compound & system & method & remark & ΔE$_B$(O 1s, initial state) with respect to the pristine-film O average [eV] & O 1s binding energy shift in the initial-state approximation, relative to the same atom without the defect [eV] \\
\hline
amorphous InGaZnO4 (cooled at 3 K/ps) & O atom (bonded to 3 In and 1 Zn; to 4 In without the defect; 3.20 Å from the defect) at an O vacancy (charge +2; the missing O was bonded to 1 In, 1 Ga and 2 Zn; nearest metals Zn at 2.2 Å, In at 2.5 Å, Ga at 2.7 Å, Zn at 3.0 Å and In at 3.5 Å) & DFT (r2SCAN) & not checked against measurements; a learned potential made the glass; includes a lasting rearrangement of the glass; without the cell's charged background, about 0.2 eV higher per unit of positive charge; with the core hole its sign may differ & 0.50 & -0.27 \\